First-principles data

Compound, Theory, Remark, Result
CrY on amorphous HfO2, r2SCAN with HSE06 band edges, a learned potential made the glass; doubtful, Schottky barrier to the valence band 4.59 eV
Au gate on a-Al2O3, r2SCAN with HSE06 band edges, a learned potential made the glass; doubtful, Schottky barrier to the valence band 3.17 eV
Ta5Si3 (110) [I4/mcm] on PbSe (110) [Fm-3m], r2SCAN+rVV10 with HSE06 band edges, this method failed a lab check: a barrier's change between two metals on one substrate, Schottky barrier to the valence band 0.487 eV
PtZn gate on a-SiO2, r2SCAN with HSE06 band edges, a learned potential made the glass; doubtful, Schottky barrier to the valence band 5.25 eV
amorphous Hf0.9Zr0.1O2 on 4H-SiC, r2SCAN with hybrid band edges, a learned potential made the glass, ΔEv (barrier for holes) 2.05 eV
monolayer PbI2 on Au(111), r2SCAN+rVV10 with HSE06 band edges, "this method failed a lab check: a barrier's change between two contacts, against spectra", Schottky barrier to the valence band 2.32 eV
ReTc gate on a-SiO2, r2SCAN with HSE06 band edges, a learned potential made the glass; doubtful, Schottky barrier to the valence band 5.08 eV
SrHg (100) [Pm-3m] on CsPbBr3 (100) [Pm-3m], r2SCAN+rVV10 with HSE06 band edges, this method failed a lab check: a barrier's change between two metals on one substrate, Schottky barrier to the valence band 1.15 eV
CoSi (100) [P213] on BiF3 (010) [Pnma], r2SCAN+rVV10 with HSE06 band edges, this method failed a lab check: a barrier's change between two metals on one substrate, Schottky barrier to the valence band 4.20 eV
Zr3Ti gate on a-ZrO2, r2SCAN with HSE06 band edges, a learned potential made the glass; doubtful, Schottky barrier to the valence band 4.19 eV
a-La0.9Hf0.1O1.55/GaN, r2SCAN with hybrid band edges, a learned potential made the glass, ΔEv (barrier for holes) 0.216 eV
MoSc gate on a-ZrO2, r2SCAN with HSE06 band edges, a learned potential made the glass; doubtful, Schottky barrier to the valence band 4.30 eV
Zr3Si on amorphous HfO2, r2SCAN with HSE06 band edges, a learned potential made the glass; doubtful, Schottky barrier to the valence band 4.29 eV
Bi gate on a-SiO2, r2SCAN with HSE06 band edges, a learned potential made the glass; doubtful, Schottky barrier to the valence band 5.17 eV
Cr3Ta gate on a-ZrO2, r2SCAN with HSE06 band edges, a learned potential made the glass; doubtful, Schottky barrier to the valence band 3.87 eV
GaLa on amorphous HfO2, r2SCAN with HSE06 band edges, a learned potential made the glass; doubtful, Schottky barrier to the valence band 4.63 eV